First-principles data

Calculations on the (010) surface of CaZn3O4 [Amm2] (11.8 Å film) with DFT (r2SCAN) yield an electron affinity of 3.7 eV. Calculations on a neutral Al monovacancy (V_{Al}) in T2-Al2MgC2 [P-3m1] (30-atom supercell) with DFT (PBEsol) (remark: doubtful: the moment doesn't fit the electron count, so bands are partly filled on this k-mesh) yield a net spin moment of the cell of 1.844 μB and a largest spin moment on one atom of 0.221 μB.